Computed values

We ran MS-PBEl on Pd4InGaAl4 [C2/m] and found that its N(E) within ~0.2 eV of E_F is 0.252 states/eV per atom.
When ScInCdAl [Pmmm] is calculated with revTPSS, the N(E) within ~0.2 eV of E_F is 0.345 states/eV per atom.
When Y3AuZn2 [P-3m1] is calculated with DFT-LDA, the N(E) within ~0.2 eV of E_F is 0.833 states/eV per atom.
We ran optB88-vdW on Ca2Rh2Ag [Immm] and found that its N(E) within ~0.2 eV of E_F is 0.853 states/eV per atom.
When PrInSe2 [Amm2] is calculated with PBEsol+SOC, the N(E) within ~0.2 eV of E_F is 1.977 states/eV per atom, the maximum local spin moment is 1.968 Bohr magnetons and the largest orbital moment magnitude on any atom is 1.685 Bohr magnetons.
We ran hybrid DFT (HSE06) on V6CN2 [P-31m] (at the lattice parameters of Ta6CN2) and found that its N(E) within ~0.2 eV of E_F is 0.598 states/eV per atom.
When diamond cubic tin (pressurized to 2 GPa) is calculated with hybrid DFT (HSE06), the N(E) within ~0.2 eV of E_F is 0.007 states/eV per atom.
We ran DFT (r2SCAN) on ZnInAl [P4/nmm] and found that its N(E) within ~0.2 eV of E_F is 0.342 states/eV per atom, its Voigt–Reuss–Hill shear modulus is 18.62 GPa, its aggregate Young's modulus Y (VRH) is 50.80 GPa, its single-crystal elastic constant C11 is 87.34 GPa, its single-crystal elastic constant C12 is 37.53 GPa and its single-crystal elastic constant C13 is 54.75 GPa.
We ran HISS+SOC on YTi2InC [P4/mmm] (at the lattice parameters of ScTi2InC) and found that its N(E) within ~0.2 eV of E_F is 0.469 states/eV per atom.
We ran HISS on BaMg3La2 [P4/mmm] and found that its N(E) within ~0.2 eV of E_F is 0.840 states/eV per atom.
When BaCuGaSn2 [I4mm] (at the lattice parameters of BaPtGaSn2) is calculated with DFT (r2SCAN), the N(E) within ~0.2 eV of E_F is 0.332 states/eV per atom, the direction-averaged Drude plasma frequency is 5.292 eV, the Drude plasma frequency for light polarized in the basal plane is 5.932 eV, the free-carrier plasma energy in the c direction is 3.695 eV, the direction-averaged ρλ is 16.37 10⁻¹⁶ Ω m² and the (ρλ)_ab is 13.47 10⁻¹⁶ Ω m².
We ran optPBE-vdW on ZrNbTi2Si4 [Pm] and found that its N(E) within ~0.2 eV of E_F is 0.490 states/eV per atom.